r2SCAN+rVV10 predicts that a free-standing (001) film of 6 cation layers cut from tetragonal (P42/nmc) ZrO2 (indexed on a 3.6 × 3.6 × 5.2 Å cell, with 1 × (3 O replaced by 2 N) on each face per 26 Å² cell) (remark: not checked against measurements; it may have no barrier to the lower form; only metastable) has an eff. coordination no., cation layer 1 from the surface, avg. of both faces of 4.2, an eff. coordination no., cation layer 2 from the surface, avg. of both faces of 6.7 and an eff. coordination no., cation layer 3 from the surface, avg. of both faces of 6.7. r2SCAN+rVV10 predicts that Y-substituted ZrO2 in the monoclinic P21/c structure (6.25% of cation sites, filled layer by layer in adjacent planes normal to the polar phase's c axis) with charge-balancing vacancies on 1.56% of the O sublattice (stress-free, Zr30Y2O63 cell) has a shortest axis of the pseudocubic unit cell of 5.160 Å, an intermediate pseudocubic lattice parameter of 5.234 Å and a longest pseudocubic lattice parameter of 5.320 Å. ωB97M-V//PBE0-D3(BJ) predicts that the gas-phase reaction SiF3(OAc) → SiF3 + OAc (remark: not checked against measurements) has a bond strength as the dissociation enthalpy at T = 298 K of 533.5 kJ/mol, a reaction Gibbs free energy at 298 K and 1 bar of 478 kJ/mol, a reaction Gibbs free energy at 500 K and 1 bar of 439 kJ/mol and a reaction Gibbs free energy at 700 K and 1 bar of 400 kJ/mol. HSE06 gives wurtzite AlN doped with Sc (33.3% of all cation sites), with the dopants filling adjacent c-planes in sequence (stress-free, Al32Sc16N48 cell) a vL along c at constant D of 9.39 km s⁻¹. LDA predicts that Pca2₁ Hf0.5Zr0.5O2 with La on 3.12% and Ta on 3.12% of the cation sites (stress-free, one quasi-random Hf15Zr15LaTaO64 cell) has an average low-frequency dielectric constant at constant strain of 23.6, a low-frequency dielectric constant along [100], the long axis, at constant strain of 20.8, a static relative permittivity εr along the b axis at constant strain of 26.0 and a static dielectric tensor component ε33 at fixed strain, with 3 along the polar axis c of 24.0. r2SCAN-D4//ωB97X-D3(BJ) gives gaseous OsCp⁻ (triplet, anion of: (cyclopentadienyl)osmium) (remark: the singlet is spin-contaminated, so the true gap is probably about twice this; a ground state's spin is unsure) a ΔE_elec(singlet − triplet) of 0.07 eV. LAK on r2SCAN geometries predicts that an O atom (bonded to 4 In at 2.12 to 2.29 Å) in In-Ga-Zn oxide (amorphous, 3:1:1 metal atomic ratio) (defect-free, quenched sample 3) (remark: such values missed their lab check; a learned potential made the glass) has a NQCC C_Q for ¹⁷O of 2.73 MHz. r²SCAN predicts that the N vacancy complexed with a H interstitial defect in β-Si3N4 (charge -2, on the N site with 3 Si at 1.73 to 1.74 Å, atom: Si with 1 H at 1.54 Å, 3 N at 1.95 to 2.08 Å and 2 Si at 2.41 Å, 1.1 Å from the defect) has a net Bader charge on Si in the ground state of 2.50 e and a shift in the QTAIM atomic charge of Si from its value in the defect-free crystal of -0.58 e. r²SCAN gives a B interstitial defect in monoclinic HfO2 (charge +3) a net atomic charge from Bader analysis for one O atom 3.1 Å from the center of the defect of -1.33 e, a net atomic charge from Bader analysis for one Hf atom 3.4 Å from the center of the defect of 2.65 e, an O QTAIM charge (single atom, 3.4 Å from the defect centre, lower-valued of 2 site types there) of -1.35 e, a net Bader charge of one oxygen atom located 3.4 Å from the center of the defect, for the higher-valued of 2 kinds of site there of -1.28 e, a net atomic charge from Bader analysis for one O atom 3.5 Å from the center of the defect of -1.34 e and a Hf Bader charge (mean of 2 atoms, 3.5 Å from defect centre) of 2.67 e. transition-state theory on PBEsol gives a single Ru adatom on a pseudomorphic Cu bilayer on Ru(0001) (remark: not checked against measurements; the adatom is metastable, as it's lower once it enters or rearranges the surface; the added element's arrangement is assumed; the prefactor is assumed, and may be tenfold off) a Γ_hop per path in the easiest direction at 25 °C of 1.5e+06 s⁻¹, a Γ_hop per path in the easiest direction at 100 °C of 3.9e+07 s⁻¹, a Γ_hop per path in the easiest direction at 250 °C of 1.8e+09 s⁻¹ and a Γ_hop per path in the easiest direction at 400 °C of 1.6e+10 s⁻¹. HSE06 on r2SCAN geometries gives an O atom (bonded to 3 In at 2.07 to 2.11 Å) in amorphous InGaZnO4 of low density (4.75 g/cm³) (defect-free, quenched sample 2) (remark: such values missed their lab check; a learned potential made the glass) a NQCC C_Q for ¹⁷O of 5.13 MHz. r2SCAN+rVV10 gives the band of the rock of CH3 bonded to N (mixed with the rock of CH3 bonded to C; the lower in wavenumber of 2 such; 5 modes per cell) at the reacting site after the step Si-H* + Hf(NEtMe)4 → Si-Hf(NEtMe)3* + HNEtMe on H-saturated Si(100)-2×1 (two H per dimer, one on each Si) (1.2 nm² cell) (remark: the product may have lower forms) a contribution of the assigned motion to the band of 55 %. rev-vdW-DF2//r2SCAN+rVV10 predicts that the reaction 1/2 O2(g) → O(surface) on initially unpassivated copper (110) surface with oxygen adsorbed to an areal density of 1.4 atoms/nm² (0.72 nm² cell) (remark: r2SCAN+rVV10 missed its lab check) has an average ΔE of reaction over the coverage range from zero to the present coverage of -1.65 eV. r2SCAN on r2SCAN+rVV10 geometries predicts that a free-standing (-111) slab of monoclinic (P21/c) HfO2 with 6 cation layers (2×1 cell, bare, doped with 2 Al for Hf and 1 O vacancy per 87 Å² cell, dopants in the outermost cation layer) (remark: the same calculation in r2SCAN+rVV10 missed its lab check) has a segregation energy relative to the film center (negative = favorable) of -0.920 eV per Al. rev-vdW-DF2 predicts that Co(CO)3(NO) on an otherwise clean Mo(110) surface (coverage 0.89 per nm², intact) (remark: the same calculation in r2SCAN+rVV10 missed its lab check) has an adsorption energy, defined as E(adsorbate/surface) − E(surface) − E(free adsorbate) of -5.39 eV. r2SCAN on HSE06 geometries gives a substitutional Hf impurity at the Si site complexed with the O vacancy in α-quartz SiO2 in P3221 (charge -1, spin 1/2, about C1 symmetry, nucleus: O with 2 Si at 1.59 to 1.68 Å, 3.82 Å from the atom with the most spin) (remark: a lower, rearranged state exists; in a test radical the isotropic part was over 25% off the all-electron value) an isotropic ¹⁷O HFCC of -29.9 MHz and an A_dip(¹⁷O) (A∥ = A_iso + 2A_dip) of -2.59 MHz. r2SCAN+rVV10 predicts that antipolar Pbca-ZrO2 with 18.8% of the host cations replaced by samarium and 4.69% of the oxygen sites left vacant to compensate (stress-free, one quasi-random Zr26Sm6O61 cell) (remark: not checked against measurements; a more distorted form of the stress-free antipolar phase is lower; 4f levels left out) has a theoretical bandgap (counting any defect levels) of 3.98 eV. r²SCAN predicts that a Ga atom (neighbours O at 1.78, 1.85, 1.89, 1.91 and 2.32 Å; nearest metal Ga at 2.92 Å; 4.92 Å from the defect) at an O vacancy (charge +1; the missing O was bonded to 3 Ga; nearest metals Ga at 1.9 Å, Ga at 2.4 Å, Ga at 3.0 Å, Ga at 3.2 Å and Ga at 3.7 Å) in am-Ga2O3 (remark: not checked against measurements; a learned potential made the glass; this method's Ga and In couplings were 30 to 70% too small in two measured radicals; the isotropic part lacks core polarization; this form is never the stable one in HSE06) has an a_iso for ⁶⁹Ga of 25.4 MHz, a principal hyperfine parameter Aii(⁶⁹Ga), smallest by absolute value of 24.2 MHz, an intermediate-magnitude principal value of the ⁶⁹Ga hyperfine tensor of 24.9 MHz and a ⁶⁹Ga hyperfine tensor eigenvalue of greatest magnitude of 27.1 MHz. r²SCAN gives an In atom (bonded to 6 O; 2.79 Å from the defect) at interstitial H (charge +1; as a hydroxyl; nearest metals Zn at 2.4 Å, Zn at 2.6 Å, Zn at 2.6 Å, In at 2.7 Å and Zn at 2.8 Å) in amorphous In-Zn-O with In:Zn = 1:2 (remark: not checked against measurements; a learned potential made the glass; without the cell's charged background, about 0.2 eV higher per unit of positive charge; with the core hole its sign may differ) an In 1s binding energy shift in the initial-state approximation, relative to the In mean in the pristine film of 0.31 eV and an In 1s BE shift (initial state only, same atom, defective minus pristine) of 0.15 eV. HSE06 on r2SCAN geometries predicts that a single interstitial Ru atom in a-Y2Si2O7 (mean over cells' lowest sites) (remark: not checked against measurements; a learned potential made the glass) has a transition level ε(4+/3+) measured from the VBM of 1.44 eV, a transition level ε(3+/2+) measured from the VBM of 2.18 eV, a transition level ε(2+/+) measured from the VBM of 3.37 eV, a transition level ε(+/0) measured from the VBM of 3.83 eV and an acceptor ionization energy (0/-) of 4.25 eV. transition-state theory on r2SCAN+rVV10 gives Mo(C6H6)2 adsorbed on Cu2O(100) with 5.6 bridging OH per 100 Å² (model for the native oxide on copper) (1.43 nm² cell, gas at 10 Pa) (remark: not checked against measurements; a structure isn't fully relaxed) a log10 of the equilibrium site occupancy (fraction of sites) by the intact molecule at 250 °C, neglecting reactions of -4.0. r2SCAN with HSE06 band edges gives a Zn interstitial defect in zinc blende AlAs in F-43m (in the growth that favours it most, with chemical potentials relative to the elements of 0 eV for Zn) (remark: a lower state may be missing; not checked against measurements) an E_f(q = +2, EF = E_VBM) of 0.05 eV, an E_f(q = +1, EF = E_VBM) of 1.33 eV, an E_f(q = 0, EF = E_VBM) of 2.57 eV and a defect formation energy at mid-gap of 2.14 eV. optB88-vdW//r2SCAN+rVV10 gives H2 adsorbed on a full inhibitor layer of acetic acid (bound by AcOH + OH* → C2H3O2* + H2O; 5.7 per nm²) on wz-CoO(0001) with 5.7 bridging OH nm⁻², as a model of the native oxide on cobalt (1.40 nm² cell) (remark: r2SCAN+rVV10 missed its lab check on layers' densities and losses; this method nearly closes the oxide's gap) an adsorption energy for molecular (undissociated) adsorption, negative if favorable of -0.11 eV. ωB97M-V/SMD//B3LYP-D4 with 12 explicit outer waters plus a DLPNO-CCSD(T) correction found without them gives the addition of neutral C2H5NO2 to [Sb(OH)3] yielding [Sb(C2H4NO2)(OH)2(H2O)] in aqueous medium (ligand, in any protonation state: glycinate) (remark: not checked against measurements, and ωB97M-V/SMD's mean absolute error on binding constants is 1.8 log units; a species may have a lower form) a logarithmic equilibrium constant log K at 25 °C of -4.8. HSE06 predicts that a Si vacancy near the interface of HfO2/SiO2 on Si0.75Ge0.25(001) strained to Si (7.3 Å into the Si0.75Ge0.25 from interface 1, the upper (001) face of Si0.75Ge0.25 against SiO2, at a site bonded to 2 Ge + 2 Si) (remark: one site in one model; a metastable level; not converged with the cell's size; this method missed its lab check) has an ε(-1/-2) − E_VBM, Si0.75Ge0.25 of 0.72 eV, a depth of the (-1/-2) level below the Si0.75Ge0.25 conduction band minimum of 0.19 eV, a (-1/-2) charge transition level above the a-SiO2 VBM of 4.96 eV, an E_CBM(a-SiO2) − ε(-1/-2) of 2.51 eV, a (-1/-2) charge transition level above the a-HfO2 VBM of 4.20 eV and an E_CBM(a-HfO2) − ε(-1/-2) of 1.35 eV. scalar-relativistic r2SCAN gives the P + Ta system (two neutral atoms in free space) (lowest electronic state found, the interaction energy over the bare nuclei's repulsion) (remark: not checked against measurements; lacks spin-orbit coupling, which matters here) a screening function at an interatomic distance of 0.9 Å of 0.0109, a screening function at an interatomic distance of 1 Å of 0.00762, a screening function at an interatomic distance of 1.1 Å of 0.00529, a screening function at an interatomic distance of 1.2 Å of 0.00365, a screening function at an interatomic distance of 1.3 Å of 0.00247 and a screening function at an interatomic distance of 1.4 Å of 0.00163. r2SCAN + T-matrix and Boltzmann transport predicts that a substitutional B impurity at the Si site in 4H-SiC in P63mc (4H polytype, hexagonal (h) Si site, charge -1, no free-carrier scattering, 1e20 defects/cm³) (remark: this method missed its lab check on dopants that give free carriers; the defect's scattering is probably a little low) has an average rate of phonon scattering by defects at 2 THz from bond-stiffness changes alone of 0.0097 ns⁻¹, an average rate of phonon scattering by defects at 3 THz from bond-stiffness changes alone of 0.054 ns⁻¹, an average rate of phonon scattering by defects at 4 THz from bond-stiffness changes alone of 0.19 ns⁻¹, an average rate of phonon scattering by defects at 6 THz from bond-stiffness changes alone of 1.4 ns⁻¹, an average rate of phonon scattering by defects at 8 THz from bond-stiffness changes alone of 8.0 ns⁻¹ and an average rate of phonon scattering by defects at 12 THz from bond-stiffness changes alone of 38 ns⁻¹. r2SCAN-D4//ωB97X-D3(BJ) predicts that the gas-phase dissociative electron attachment e⁻ + CH3CF2 → CH2=CF2 + H⁻ (parent molecule: 1,1-difluoroethyl radical) (remark: not checked against measurements) has a thermodynamic threshold (T = 0 K) of 1.17 eV. CCSD(T)//PBE0-D3(BJ) predicts that the gas-phase reaction GeCl3(hmds) → GeCl3 + hmds (hmds: bis(trimethylsilyl)amido) (remark: not checked against measurements) has a bond strength as the dissociation enthalpy at T = 298 K of 383.9 kJ/mol. RPBE//rev-vdW-DF2 predicts that the AlBr3 adsorbate on W(110) (remark: the same calculation in rev-vdW-DF2 missed its lab check; a pose with a barely broken bond is lower; some starts fell apart, so it may be short-lived) has an energy of adsorption (negative = exothermic) of -1.51 eV and a formation energy relative to Al(s), HBr(g) and H2(g) of -4.42 eV. r²SCAN gives an O atom (bonded to 2 In and 1 Ga; 3.45 Å from the defect) at an O vacancy (charge 0; the missing O was bonded to 4 In; nearest metals In at 1.7 Å, In at 1.9 Å, In at 2.4 Å, In at 2.7 Å and In at 3.6 Å) in In-Ga-Zn oxide (amorphous, 2:1:1 metal atomic ratio) (remark: such values missed their lab check; a learned potential made the glass) a NQCC C_Q for ¹⁷O of 4.69 MHz and an electric field gradient asymmetry parameter of 0.43. r²SCAN predicts that Zn interstitial in carbon-doped oxide (SiCOH) with CH3:Si = 2:3 (mean over cells' lowest sites) (remark: not checked against measurements; the glass is a bond-switching model) has a transition level ε(2+/0) measured from the VBM of 2.08 eV.